formula & space group & case & functional & result \\
\hline
N$_{6}$Y$_{5}$Zr & C2/m, no. 12 & (010) slab, terminated by Y$_{2}$N$_{2}$ over YZrN$_{2}$ & r2SCAN & outer atoms move out from slab middle (N) -0.21 Å; outer atoms move out from slab middle (Y) -0.06 Å \\
TaFeRu2 & Fm-3m & (110) surface, ending in TaFeRu2 over TaFeRu2 & r2SCAN & outer atoms move out from slab middle (Ta) -0.06 Å; outer atoms move out from slab middle (Fe) 0.05 Å; outer atoms move out from slab middle (Ru) -0.11 Å \\